Calculated properties

Calculations on the band of the antisymmetric Si-H stretch of SiH2 bonded to I and O (one mode per cell) at the reacting site after the step O-H* + SiH2I2 → O-SiH2I* + HI on SiO$_{2}$(101) (α-cristobalite, 4.9 single silanols/nm²) (1.6 nm² cell) with r2SCAN+rVV10 (remark: the product may have lower forms) yield a mean bond distance of the stretching bonds of 1.472 Å and a Cartesian interatomic force constant along the bond of 17.8 eV/Å².
With PBEsol, we obtain for wurtzite-type AlN with strontium substituted on 4.17% and germanium on 4.17% of the cation sites (stress-free, one quasi-random Al44Sr2Ge2N48 cell) (remark: the same calculation in r2SCAN+rVV10 missed its lab check) a k_t² of 7.0 %.
With r²SCAN, we obtain for an O atom (bonded to 1 In and 3 Ga; 3.57 Å from the defect) at interstitial H (charge -1; as a hydroxyl; nearest metals Ga at 2.3 Å, Ga at 2.5 Å, In at 2.7 Å, Ga at 2.9 Å and In at 3.1 Å) in amorphous In-Ga oxide (In:Ga = 1:2) (remark: not checked against measurements; a learned potential made the glass; metals trap two of the electrons, and in HSE06 such forms are almost never as stable as charge +1; without the cell's charged background, about 0.2 eV higher per unit of positive charge; with the core hole its sign may differ) an O 1s binding energy shift in the initial-state approximation, relative to the O mean in the pristine film of -0.02 eV and an initial-state contribution to the O 1s binding energy shift, referenced to the same atom with no defect present of 0.06 eV.
Calculations on the reaction Hacac → acac* + H* (by O-H scission; Hacac = acetylacetone (enol)) on bare platinum(111) (1.07 nm² cell) with optB88-vdW//r2SCAN+rVV10 (remark: r2SCAN+rVV10 missed its lab check on barriers; its electronic state is in doubt) yield an E$_{a}$ from the adsorbed state of 0.62 eV and an energy of the transition state with respect to the separated reactants of -0.50 eV.
Calculations on a Ga atom (bonded to 5 O; 3.20 Å from the defect) at interstitial H (charge -1; as H on metal; nearest metals Ga at 1.5 Å, Ga at 1.8 Å, Ga at 3.0 Å, Ga at 3.1 Å and Ga at 3.2 Å) in amorphous Ga-Zn mixed oxide with a molar Ga-to-Zn ratio of 5:1 with r²SCAN (remark: not checked against measurements; a learned potential made the glass; usually not the lowest form at this charge; without the cell's charged background, about 0.2 eV higher per unit of positive charge; with the core hole its sign may differ) yield a Ga 1s binding energy shift in the initial-state approximation, relative to the Ga mean in the pristine film of -0.37 eV and an initial-state contribution to the Ga 1s binding energy shift, referenced to the same atom with no defect present of -0.20 eV.
Calculations on SiI$_{4}$(a) → SiI$_{3}$(a) + I(a) on CoSi(100)-Co/Si with harmonic transition-state theory on rev-vdW-DF2 (remark: this method missed its lab check on barriers; an adsorbate has partly split; further bonds break past the saddle) yield a 200 °C forward rate constant, log10(k/s⁻¹) of 12.4, a 300 °C forward rate constant, log10(k/s⁻¹) of 12.5 and a 400 °C forward rate constant, log10(k/s⁻¹) of 12.5.
With harmonic transition-state theory on r2SCAN+rVV10//rev-vdW-DF2, we obtain for the dissociation of adsorbed Al(CH$_{3}$)$_{3}$ into adsorbed Al(CH$_{3}$)$_{2}$ and CH$_{3}$ on Al-terminated RuAl(100) with 22.3 preadsorbed Ru atoms per nm² (1.07 nm² cell) (remark: the same calculation in rev-vdW-DF2 missed its lab check on clean surfaces' barriers; the program warned about an electronic state; the layer is metastable; no saddle was found on the path; may be too fast, as any rise to the separated fragments isn't counted) a log10 of the fraction of gas-phase collisions with the surface that lead to reaction at 300 °C of 0.0.
Calculations on the reaction SiH$_{3}$SiH$_{2}$SiH$_{2}$* → SiH$_{3}$SiH$_{2}$* + SiH$_{2}$* on Ru/Si-terminated CsCl-type RuSi(110) with rev-vdW-DF2 (remark: not checked against measurements; an adsorbate has partly split; a bond is so stretched that an adsorbate may be little more than its pieces) yield a reaction energy for separately adsorbed reactants and products of 0.13 eV.
With PBE0-D3(BJ), we obtain for the gas-phase reaction CH3NH2 → CH2NH + H2 an imaginary frequency of the transition state (magnitude) of 2140 cm⁻¹, a C-H separation at the saddle point for the dissociating bond of 1.494 Å, a N-H separation at the saddle point for the dissociating bond of 1.488 Å and a r‡(H–H), forming bond of 1.044 Å.
Calculations on one Cl2 molecule in a-SiCN:H (21 at.% H, Si$_{46}$N$_{32}$C$_{26}$H$_{28}$) with r2SCAN+rVV10 (remark: not checked against measurements; the glass is a bond-switching model; for the intact gas, which may also react with the glass; in some cells the gas is partly an ion, which semilocal DFT favours) yield a solution energy at the most stable site (relative to the free gas, negative if bound, median of 5 cells) of -0.31 eV and a ZPE-corrected solution energy at the most stable site (relative to the free gas, negative if bound, median of 5 cells) of -0.28 eV.
With r2SCAN+rVV10, we obtain for a free-standing (001) film of 16 cation layers cut from rutile (P42/mnm) SnO2 (bare) (remark: not checked against measurements) an average net cation charge from Bader analysis in cation layer 7 from the surface, mean of both surfaces of 2.60 e and an average net cation charge from Bader analysis in cation layer 8 from the surface, mean of both surfaces of 2.60 e.
Calculations on tetrakis(dimethylamido)hafnium adsorbed on a full inhibitor layer of 3-hexyne (bound by hexyne → C6H9* + ½ H2; 3.4 per nm²) on bare tungsten(110) (1.48 nm² cell) with r2SCAN+rVV10 (remark: not checked against measurements) yield a molecular adsorption energy (negative if bound) of -0.74 eV.